First-principles data

| Crystal | Space group | System | Functional | Remark | Result |
|---|---|---|---|---|---|
| GaScY | Pnma | - | r2SCAN+SOC | - | density of states within about 0.4 eV of the Fermi energy 0.905 states/eV per atom |
| Ga2YSb | P4/mmm | neutral interstitial hydrogen atom (H_i), 32-atom cell | r2SCAN-L | - | density of states within about 0.4 eV of the Fermi energy 0.364 states/eV per atom |
| CdO | Fm-3m | As substituting for O, 6.25% As | r²SCAN | - | density of states within about 0.4 eV of the Fermi energy 0.229 states/eV per atom |
| Pd3In7 | Im-3m | - | r²SCAN | - | density of states within about 0.4 eV of the Fermi energy 0.217 states/eV per atom |
| L12 Pt3Cr | - | bismuth incorporated on the chromium sublattice (Bi_Cr), 1 in 8 | BEEF-vdW | - | density of states within about 0.4 eV of the Fermi energy 1.091 states/eV per atom; degree of spin polarisation around EF 55.19 %; maximum local spin moment 2.918 μ_B |
| AlCu2TeSe2 | Cm | chlorine incorporated on the tellurium sublattice (Cl_Te), 1 in 6 | r²SCAN | - | density of states within about 0.4 eV of the Fermi energy 0.488 states/eV per atom |
| La3Sb | Pm-3m | neutral Sb interstitial, 32-atom cell | GGA-PBEsol | - | density of states within about 0.4 eV of the Fermi energy 1.099 states/eV per atom |
| BiAg2SrF8 | P-1 | neutral antisite bismuth on the silver sublattice (Bi_Ag), 36-atom cell | r²SCAN | - | density of states within about 0.4 eV of the Fermi energy 0.481 states/eV per atom |
| Ba3Pd4Au4 | I-42m | - | mBEEF | - | density of states within about 0.4 eV of the Fermi energy 0.245 states/eV per atom |
| NbTi3N4 | Pm-3m | zirconium incorporated on the titanium sublattice (Zr_Ti), 1 in 12 | GGA-PBEsol | - | density of states within about 0.4 eV of the Fermi energy 0.427 states/eV per atom |
| La8AgGa2 | P-1 | neutral Ga interstitial, 33-atom cell | GGA-PBEsol | doubtful: the average over energy may be far from the value at the Fermi level itself, and can even change the other way | density of states within about 0.4 eV of the Fermi energy 1.098 states/eV per atom |
| Al3Ga2Ba3 | P63/mmc | copper incorporated on the gallium sublattice (Cu_Ga), 1 in 8 | TM | - | density of states within about 0.4 eV of the Fermi energy 0.481 states/eV per atom |